First-principles data

We ran DFT-PBEsol on Ba2Zn2SiPb in P-6m2 and found that its calculated energy band gap is 0.00 eV. When InP (strained +3.6% in shear between [001] and [110]) is calculated with DFT-r2SCAN, the E<sub>strained</sub> − E<sub>unstrained</sub> is 4.778 meV atom⁻¹ and the shear stress σ<sub>s</sub> is 1.650 GPa. When KScO<sub>2</sub> in No. 129 is calculated with DFT-r2SCAN, the E<sub>f</sub> is -2.97 eV atom⁻¹. When Rh<sub>2</sub>Sb in No. 225 is calculated with DFT-HSE06, the mean density of states in a window of roughly ±0.2 eV centred on E<sub>F</sub> is 0.308 states/eV per atom and the Fermi velocity averaged over the Fermi surface is 9.841 10⁵ m/s. When CsLiMgTe<sub>2</sub> in No. 12 is calculated with DFT-PBEsol, the G<sub>VRH</sub> is 11.24 GPa, the Hill Young's modulus E<sub>H</sub> is 28.43 GPa, the ν (Hill average) is 0.265, the longitudinal wave velocity of the polycrystalline aggregate is 2.920 km/s and the isotropic aggregate V<sub>S</sub> is 1.651 km/s. We ran SCAN+rVV10 on ordered ZrSb<sub>0.5</sub>P<sub>0.5</sub> in No. 194 and found that its volume per atom is 20.9 Å³ per atom. When TiGeO<sub>4</sub> in No. 88 is calculated with DD-r²SCANH, the calculated min. direct gap is 4.729 eV. When PNSe in No. 145 is calculated with AM05, the CBM effective mass is 0.92 m_e. When IrNiSb in No. 129 is calculated with vdW-DF2, the mean density of states in a window of roughly ±0.2 eV centred on E<sub>F</sub> is 0.327 states/eV per atom. We ran r²SCAN+rVV10 on PtRh in No. 187 and found that its mean density of states in a window of roughly ±0.2 eV centred on E<sub>F</sub> is 2.023 states/eV per atom and its Fermi velocity averaged over the Fermi surface is 3.073 10⁵ m/s. We ran DFT (LDA) on Sn<sub>2</sub>HfSiO<sub>8</sub> in No. 65 and found that its calculated min. direct gap is 2.497 eV. When GaAl<sub>5</sub>NAs<sub>5</sub> in No. 156 is calculated with DFT-HSE06, the density is 3.974 g/cc, the avg. NN distance r<sub>NN</sub> is 2.306 angstrom, the lattice parameter along the a axis is 3.881 angstrom, the unit cell dimension c is 19.00 angstrom and the average distance from the N site to its 4 nearest neighbors is 2.173 angstrom.